With r2SCAN+SOC, we obtain for a (10-11)-oriented Ta3Mo4 surface in R-3m (film 11.4 angstroms in thickness) (remark: doubtful: it includes the strain energy of another functional's geometry) a specific surface energy of 3.40 J/m2. With DFT (PBEsol), we obtain for a (010)-oriented Y5ZrSb6 surface in C2/m (film 19.3 angstroms in thickness) a specific surface energy of 1.16 J/m2. Calculations on a (100)-oriented CaAu2Si2 surface in I4/mmm (film 8.6 angstroms in thickness) with PET-OMat-S (machine-learned potential) yield a specific surface energy of 0.81 J/m2. Calculations on a (001)-oriented ScBiO3 surface in Pnma (film 11.1 angstroms in thickness) with DFT (r2SCAN) yield a specific surface energy of 0.95 J/m2.